Calculated properties

Formula	Space group	Functional	Result	lab value
titanium cobalt nickel antimonide TiCoNi2Sb4	P4/mmm	r2SCAN+rVV10	mass density 7.07 g/cm³; signed distance to the hull of all other phases (positive above) 341 meV atom⁻¹; E_coh 3.92 eV atom⁻¹; DOS at EF 0.33 per eV per atom	-
tantalum germanide Ta4Ge	Cmmm	DFT-r2SCAN	mass density 15.22 g/cm³; signed distance to the hull of all other phases (positive above) 120 meV atom⁻¹; E_coh 7.29 eV atom⁻¹; DOS at EF 0.80 per eV per atom	-
silver magnesium oxide Ag2MgO2	P-1	DFT-r2SCAN	mass density 6.44 g/cm³; signed distance to the hull of all other phases (positive above) 43 meV atom⁻¹; E_coh 3.86 eV atom⁻¹	-
B6LiSi	Cmce	DFT-r2SCAN	mass density 2.35 g/cm³; signed distance to the hull of all other phases (positive above) -66 meV atom⁻¹; E_coh 5.65 eV atom⁻¹	-
zinc scandium niobium nitride ZnScNb2N5	R3m	DFT-r2SCAN	mass density 6.15 g/cm³; signed distance to the hull of all other phases (positive above) 198 meV atom⁻¹; E_coh 5.70 eV atom⁻¹; DOS at EF 0.25 per eV per atom	-
AgAlCu2Ir2Zn4	R-3m	r2SCAN+rVV10	mass density 11.26 g/cm³; E_coh 3.97 eV atom⁻¹; DOS at EF 0.239 per eV per atom	-
orthorhombic-I O2Zr	Pbca	DFT-r2SCAN	mass density 6.04 g/cm³; signed distance to the hull of all other phases (positive above) 13 meV atom⁻¹; E_coh 7.52 eV atom⁻¹	O2Zr (monoclinic, P21/c): cohesive energy 7.562 eV per atom (0 K); O2Zr (phase not stated): density 6.1 g/cm³ (structural zirconia ceramic)
yttrium boride Y7B	Pmma	DFT-r2SCAN	mass density 4.41 g/cm³; signed distance to the hull of all other phases (positive above) 18 meV atom⁻¹; E_coh 4.48 eV atom⁻¹; DOS at EF 0.77 per eV per atom	-